Calculated properties

With r2SCAN, we obtain for a free-standing (112) slab, 2.97 nm thick, of titanium trialuminide (I4/mmm) (D022 structure, 13 atomic layers, 300 K, current along [11-1]) (remark: not checked against measurements; magnetic here, unlike the bulk, perhaps spuriously; functionals differ widely on its moments) a width-normalized ballistic conductance of 13.5 G₀/nm, a Sharvin conductance per unit area of 0.352 ×10¹⁵ S/m², a conductance per unit cross section relative to bulk in the ballistic limit of 0.683, a conductivity relative to bulk at the same constant relaxation time of 0.460 and a ratio of majority-spin to total ballistic conductance of 50 %.